Q: What does HISS give for O vacancy with added N near the amorphous SiO2/amorphous InGaZnO4 interface (6.4 Å into the a-InGaZnO4 from interface 1) (remark: one site in one model; a nearby site is lower; a lower state of another sort isn't counted; a lower structure may be missing; includes a wider rearrangement of the stack; an unsure charge correction; not checked against measurements)?
A: The E_bind of N (isolated-atom reference, positive = stable against loss of the atom), E_F at the amorphous InGaZnO4 VBM is 8.90 eV and the E_bind of N (isolated-atom reference, positive = stable against loss of the atom), E_F at mid-gap of amorphous InGaZnO4 is 5.35 eV.

Task: estimate the optB88-vdW//rev-vdW-DF2 result for the TiSi(210) surface reaction SiH2I* → SiHI* + H* (Si-terminated slab, cell edges b < c < a) (remark: the same calculation in rev-vdW-DF2 missed its lab check).
Answer: activation energy (E_a) relative to the adsorbed reactant state 0.45 eV

Q: What does r2SCAN+rVV10 give for the reaction O-H* + SiMe3(NMe2) → O-SiMe3* + HNMe2 (first ligand exchange) on hydroxylated rutile SnO2(110) at terminal and bridging OH coverages of 4.7 and 4.7 per nm² (surface cell area 1.29 nm²) (remark: sensitive to the slab's thickness; the saddle covers only a later part of the step)?
A: The ZPE correction to the activation barrier, measured from the start of the path is 0.03 eV and the ZPE(TS) − ZPE(separated reactants) is 0.04 eV.

Q: What does r2SCAN on r2SCAN+rVV10 geometries give for an interstitial O at the 180° domain wall on (010) in polar orthorhombic (Pca21) Hf0.5Zr0.5O2 (tetragonal pattern preserved, polar layers aligned, layered cation ordering alternating along c, charge state -2, defect at (0, 0, 0.5) in the nonpolar parent cell, one defect per 53 Å² of wall area, wall motion with O remaining inside its cation tetrahedron) (remark: not checked against measurements)?
A: The domain-wall motion barrier without the defect, for the same wall area is 0.158 eV.